{"formula": "m-HfO2", "case": "nitrogen–indium defect pair (N_O–In_Hf), charge +3, spin 1/2, on the O site with 3 Hf at a mean 2.08 Å, about C1 symmetry, nucleus: O with 4 Hf at 2.11 to 2.26 Å, 2.52 Å from the atom with the most spin", "xc": "HSE", "¹⁷O HFC principal value Aii (lowest in magnitude) [MHz]": -6.35, "oxygen-17 hyperfine interaction tensor eigenvalue with the middle absolute value [MHz]": -6.41, "largest-magnitude principal value of the ¹⁷O hyperfine tensor [MHz]": -16.2, "core-polarization contribution to the ¹⁷O isotropic hyperfine coupling constant [MHz]": 2.29}
{"formula": "alpha-Al2O3", "sg": "R-3c", "case": "silicon–carbon defect pair (Si_Al–C_O), charge +2, spin 1/2, about C1 symmetry, nucleus: O with 4 Al at 1.83 to 1.99 Å, 2.51 Å from the atom with the most spin", "xc": "HSE", "¹⁷O HFC principal value Aii (lowest in magnitude) [MHz]": -9.26, "oxygen-17 hyperfine interaction tensor eigenvalue with the middle absolute value [MHz]": -9.30, "largest-magnitude principal value of the ¹⁷O hyperfine tensor [MHz]": -36.9, "core-polarization contribution to the ¹⁷O isotropic hyperfine coupling constant [MHz]": 7.22}